Formula  System  Method  Remark  Harmonic frequency [cm^-1]
amorphous SiO2 slab bearing 4.1 OH per square nanometer of surface  loss peak (mostly the bend of OH bonded to Si) in the infrared difference spectrum (after less before, reacting groups only, field normal to the surface, 20 cm-1 line width) of the step (O)2Hf(NEtMe)2* + H2O → (O)2Hf(NEtMe)(OH)* + HNEtMe (earlier: Hf(NEtMe)4 binds at O-H and loses NEtMe as HNEtMe, then the grafted group loses NEtMe as HNEtMe to another O-H), cell covering 1.5 square nanometres  r2SCAN+rVV10  such values missed their lab check in r2SCAN+rVV10; one small patch, and a learned potential made the glass; the product may have lower forms  1090